Q: What does spin-polarised G0W0@r²SCAN (with PBEsol+U's spin-orbit coupling added) give for MnB2O4 [I-4] (start: r²SCAN)?
A: The spin–orbit-corrected G₀W₀(r²SCAN) bandgap is 6.84 eV, the conduction band edge spin splitting (r2SCAN+G0W0 with SOC) is 0.00 eV and the energy of the lowest unoccupied d level above the conduction band minimum (G0W0 on r2SCAN, with SOC) is 0.00 eV.